[PBEsol] Pd₃As₂Se₄ in Pbca: B0 = 108 GPa
[r²SCAN] CaTiN₂ in Cmc2₁, (130) surface: ionization potential = 3.8 eV